Calculations on MgPd5As2 (space group C2/m) with DFT (r2SCAN) yield a real part of the dielectric constant at a wavelength of 633 nm of -4.1 and an imaginary part of the dielectric constant at a wavelength of 633 nm of 18.
Calculations on CaNi2Si2 (space group P4/nmm) with DFT (r2SCAN) yield a real part of the dielectric constant at a wavelength of 633 nm of -6.9 and an imaginary part of the dielectric constant at a wavelength of 633 nm of 12.
Calculations on Sm-type Gd with DFT (r2SCAN) yield a real part of the dielectric constant at a wavelength of 633 nm of -0.03 and an imaginary part of the dielectric constant at a wavelength of 633 nm of 15.
Calculations on Y2MgPt2 (space group P4/mbm) with DFT (r2SCAN) yield a real part of the dielectric constant at a wavelength of 633 nm of -7.4 and an imaginary part of the dielectric constant at a wavelength of 633 nm of 14.
With r2SCAN+rVV10, we obtain for Rb2AuCdO (space group P2_1/m) a real part of the dielectric constant at a wavelength of 633 nm of 4.8 and an imaginary part of the dielectric constant at a wavelength of 633 nm of 1.6.
Calculations on Y5Pd2Sn (space group I4/mcm) with DFT (r2SCAN) yield a real part of the dielectric constant at a wavelength of 633 nm of -3.3 and an imaginary part of the dielectric constant at a wavelength of 633 nm of 16.
With DFT (r2SCAN), we obtain for MgRh3B (space group Imm2) a real part of the dielectric constant at a wavelength of 633 nm of -7.3 and an imaginary part of the dielectric constant at a wavelength of 633 nm of 26.
Calculations on Ca6ZnGa (space group I4/mmm) with DFT (r2SCAN) yield a real part of the dielectric constant at a wavelength of 633 nm of -9.7 and an imaginary part of the dielectric constant at a wavelength of 633 nm of 5.5.
Calculations on SrBiAs (space group Cmcm) with r2SCAN+rVV10 yield a real part of the dielectric constant at a wavelength of 633 nm of -6.1 and an imaginary part of the dielectric constant at a wavelength of 633 nm of 4.5.
Calculations on TiW6Cr (space group P4/mmm) with DFT (r2SCAN) yield a real part of the dielectric constant at a wavelength of 633 nm of -1.5 and an imaginary part of the dielectric constant at a wavelength of 633 nm of 27.
Calculations on LaAuGaAl2 (space group Imm2) with DFT (r2SCAN) yield a real part of the dielectric constant at a wavelength of 633 nm of -4.7 and an imaginary part of the dielectric constant at a wavelength of 633 nm of 25.
With DFT (r2SCAN), we obtain for Mg2NbB6 (space group P6/mmm) a real part of the dielectric constant at a wavelength of 633 nm of 9.3 and an imaginary part of the dielectric constant at a wavelength of 633 nm of 4.0.
Calculations on Nb2Se3S (space group P3m1) with r2SCAN+rVV10 yield a real part of the dielectric constant at a wavelength of 633 nm of 10 and an imaginary part of the dielectric constant at a wavelength of 633 nm of 5.7.
Calculations on CaScMg4 (space group C2/m) with DFT (r2SCAN) yield a real part of the dielectric constant at a wavelength of 633 nm of -9.0 and an imaginary part of the dielectric constant at a wavelength of 633 nm of 20.
Calculations on Sr3Rh2Ge7 (space group Cmmm) with DFT (r2SCAN) yield a real part of the dielectric constant at a wavelength of 633 nm of -6.1 and an imaginary part of the dielectric constant at a wavelength of 633 nm of 14.
Calculations on MgPd6In5 (space group Cmmm) with DFT (r2SCAN) yield a real part of the dielectric constant at a wavelength of 633 nm of -5.7 and an imaginary part of the dielectric constant at a wavelength of 633 nm of 3.4.
Calculations on La6MgAl5 (space group Cmmm) with DFT (r2SCAN) yield a real part of the dielectric constant at a wavelength of 633 nm of -1.6 and an imaginary part of the dielectric constant at a wavelength of 633 nm of 23.
Calculations on Co3Cu (space group R-3m) with DFT (r2SCAN) yield a real part of the dielectric constant at a wavelength of 633 nm of -10 and an imaginary part of the dielectric constant at a wavelength of 633 nm of 20.
Calculations on YIrSi2 (space group Cmcm) with DFT (r2SCAN) yield a real part of the dielectric constant at a wavelength of 633 nm of -2.9 and an imaginary part of the dielectric constant at a wavelength of 633 nm of 15.
With DFT (r2SCAN), we obtain for MgAg9Ga2 (space group P4/mmm) a real part of the dielectric constant at a wavelength of 633 nm of -20 and an imaginary part of the dielectric constant at a wavelength of 633 nm of 4.0.
With DFT (r2SCAN), we obtain for ScZn2Ga3 (space group Cmmm) a real part of the dielectric constant at a wavelength of 633 nm of -10 and an imaginary part of the dielectric constant at a wavelength of 633 nm of 42.
With DFT (r2SCAN), we obtain for Au (space group I4/mmm) a real part of the dielectric constant at a wavelength of 633 nm of -8.9 and an imaginary part of the dielectric constant at a wavelength of 633 nm of 4.0.
With DFT (r2SCAN), we obtain for TiMnAl2 (space group P4/mmm) a real part of the dielectric constant at a wavelength of 633 nm of -0.96 and an imaginary part of the dielectric constant at a wavelength of 633 nm of 16.
With DFT (r2SCAN), we obtain for ordered BaPt2Sn1.5Ge0.5 (space group P-4m2) a real part of the dielectric constant at a wavelength of 633 nm of -10 and an imaginary part of the dielectric constant at a wavelength of 633 nm of 14.
With DFT (r2SCAN), we obtain for TiVMnFe (space group P4mm) a real part of the dielectric constant at a wavelength of 633 nm of 3.3 and an imaginary part of the dielectric constant at a wavelength of 633 nm of 19.
With DFT (r2SCAN), we obtain for CaIr3Si7 (space group R-3c) a real part of the dielectric constant at a wavelength of 633 nm of 16 and an imaginary part of the dielectric constant at a wavelength of 633 nm of 13.
Calculations on LaPd2Ge2 (space group I4/mmm) with DFT (r2SCAN) yield a real part of the dielectric constant at a wavelength of 633 nm of -0.67 and an imaginary part of the dielectric constant at a wavelength of 633 nm of 7.7.
With DFT (r2SCAN), we obtain for NbFeRuIr (space group Pmmm) a real part of the dielectric constant at a wavelength of 633 nm of 13 and an imaginary part of the dielectric constant at a wavelength of 633 nm of 37.
With DFT (r2SCAN), we obtain for Y3Pd12Al (space group P4/mmm) a real part of the dielectric constant at a wavelength of 633 nm of 12 and an imaginary part of the dielectric constant at a wavelength of 633 nm of 20.
Calculations on Ti2P (space group I4/mmm) with DFT (r2SCAN) yield a real part of the dielectric constant at a wavelength of 633 nm of -5.1 and an imaginary part of the dielectric constant at a wavelength of 633 nm of 19.
With r2SCAN+rVV10, we obtain for SrZrSb2 (space group R3m) a real part of the dielectric constant at a wavelength of 633 nm of 5.2 and an imaginary part of the dielectric constant at a wavelength of 633 nm of 7.2.
Calculations on CaInGa4 (space group P6/mmm) with DFT (r2SCAN) yield a real part of the dielectric constant at a wavelength of 633 nm of -28 and an imaginary part of the dielectric constant at a wavelength of 633 nm of 31.